Calculated properties

crystal & system & method & remark & percentage of sites favoring the 0 charge state energetically [%] \\
\hline
V_O in a-Ga-Zn-O (Ga:Zn = 1:5) & Fermi level at the conduction band minimum (CBM), statistics over 28 possible electron trap sites & HISS & a learned potential made the glass; not checked against measurements & 100 \\